rev-vdW-DF2//r2SCAN+rVV10 gives (2,4-dimethylpentadienyl)(ethylcyclopentadienyl)ruthenium adsorbed on a full inhibitor layer of butylphosphonic acid (bound by BuPO3H2 + OH* → PC4H10O3* + H2O; 3.4 per nm²), less one molecule per cell, on a-SiO<sub>2</sub> with an OH site density of 4.1 sites/nm² (1.45 nm² supercell) (remark: not checked against measurements; one patch of a glass that a learned potential made; the slab has a lower form) an E<sub>ads</sub> of the molecule (negative = bound) of -0.88 eV. optB88-vdW//r2SCAN+rVV10 predicts that Mo(C6H6)2 adsorbed on a full inhibitor layer of butanethiol (bound by BuSH → C4H9* + S* + ½ H2; 2.7 per nm²) on bare W(110) (1.48 nm² cell) (remark: not checked against measurements; a structure isn't fully relaxed) has an E<sub>ads</sub> of the molecule (negative = bound) of -0.93 eV. HSE06-D3(BJ)//r2SCAN+rVV10 predicts that Mo(C6H6)2 adsorbed on hydroxylated m-ZrO<sub>2</sub>(-111) with 4.5 bridging OH/nm² (1.33 nm² supercell) (remark: not checked against measurements; a structure isn't fully relaxed) has an E<sub>ads</sub> of the molecule (negative = bound) of -1.08 eV. rev-vdW-DF2//r2SCAN+rVV10 predicts that MoOCl4 adsorbed on bare Cu(100) (1.01 nm² cell) (remark: this method missed its lab check on desorption; a structure isn't fully relaxed) has an E<sub>ads</sub> of the molecule (negative = bound) of -2.81 eV. HSE06-D3(BJ)//r2SCAN+rVV10 predicts that (cyclopentadienyl)tris(dimethylamido)hafnium adsorbed on a full inhibitor layer of butylamine (bound by BuNH2 → C4H11N*; 1.7 per nm²) on amorphous Si3N4 with 4.3 NH2 and 4.3 NH per nm² (1.16 nm² cell) (remark: not checked against measurements; one patch of a glass that a learned potential made; the slab has a lower form) has an E<sub>ads</sub> of the molecule (negative = bound) of -1.10 eV. optB88-vdW//r2SCAN+rVV10 predicts that H2O adsorbed on a full inhibitor layer of acetic acid (bound by AcOH → C2H3O2* + ½ H2; 7.6 per nm²) on bare Ru(0001) (1.57 nm² cell) (remark: r2SCAN+rVV10 missed its lab check on layers' densities and losses; includes a rearrangement of the surface) has an E<sub>ads</sub> of the molecule (negative = bound) of -0.43 eV. HSE06-D3(BJ)//r2SCAN+rVV10 gives HfCl4 adsorbed on a full inhibitor layer of benzenethiol (bound by PhSH + OH* → C6H5S* + H2O; 4.2 per nm²) on a-HfO<sub>2</sub> with an OH site density of 6.7 sites/nm² (1.19 nm² supercell) (remark: not checked against measurements; includes a rearrangement of the surface; one patch of a glass that a learned potential made) an E<sub>ads</sub> of the molecule (negative = bound) of -0.76 eV. rev-vdW-DF2//r2SCAN+rVV10 predicts that tricarbonyl(trimethylenemethane)ruthenium adsorbed on a full inhibitor layer of (dimethylamino)trimethylsilane (bound by SiMe3(NMe2) + H* → SiC3H9* + C2H7N; 2.7 per nm²) on amorphous Al2O3 with 7.2 OH per nm² (1.11 nm² cell) (remark: not checked against measurements; one patch of a glass that a learned potential made; the slab has a lower form) has an E<sub>ads</sub> of the molecule (negative = bound) of -0.57 eV. r2SCAN+rVV10 gives tetrakis(dimethylamido)hafnium adsorbed on a full inhibitor layer of bis(dimethylamino)dimethylsilane (bound by SiMe2(NMe2)2 + H* → SiC4H12N* + C2H7N; 1.4 per nm²), less one molecule per cell, on model native oxide of Cu: Cu<sub>2</sub>O(100), bridging OH coverage 5.6 per nm² (1.43 nm² supercell) (remark: not checked against measurements) an E<sub>ads</sub> of the molecule (negative = bound) of -1.55 eV. optB88-vdW//r2SCAN+rVV10 predicts that bis(tert-butylimido)bis(dimethylamido)molybdenum adsorbed on a full inhibitor layer of bis(dimethylamino)dimethylsilane (bound by SiMe2(NMe2)2 → SiC6H17N2* + ½ H2; 2.0 per nm²) on clean Mo(110) (1.54 nm² supercell) (remark: not checked against measurements) has an E<sub>ads</sub> of the molecule (negative = bound) of -1.02 eV. HSE06-D3(BJ)//r2SCAN+rVV10 predicts that trichloro(cyclopentadienyl)hafnium adsorbed on a-MoO<sub>3</sub> with 4.1 OH/nm² (Mo native oxide model) (1.46 nm² supercell) (remark: not checked against measurements; one patch of a glass that a learned potential made) has an E<sub>ads</sub> of the molecule (negative = bound) of -0.88 eV. optB88-vdW//r2SCAN+rVV10 gives dicarbonyl(cyclopentadienyl)(ethyl)ruthenium adsorbed on a-TiO<sub>2</sub> with an OH site density of 4.1 sites/nm² (1.46 nm² supercell) (remark: not checked against measurements; one patch of a glass that a learned potential made) an E<sub>ads</sub> of the molecule (negative = bound) of -1.16 eV.